Computed values

## MnTeS₂ (R-3m), biaxially strained by -2% in the (0001) plane
PBEsol+SOC results
density of states within about 0.2 eV of the Fermi level: 0.654 states/eV per atom
largest spin moment on one atom: 2.027 μB
largest orbital moment on one atom, in size: 0.015 μB

## Na2TaVS4 (P-6)
LDA results
remark: doubtful: it includes the strain energy of another functional's geometry
energy relative to the P-6m2 order: -0.513 meV/atom

## MgCa (Pm-3m)
BLYP results
density of states within about 0.2 eV of the Fermi level: 0.882 states/eV per atom
shear modulus (Hill average): 13.87 GPa
Young's modulus (Hill average): 34.48 GPa
elastic constant C11: 31.61 GPa
elastic constant C12: 17.74 GPa
elastic constant C44: 21.98 GPa

## FeCo₄Ga₃ (Pmmm)
MS-B86bl results
remark: doubtful
magnetic moment: 0.70 μB/atom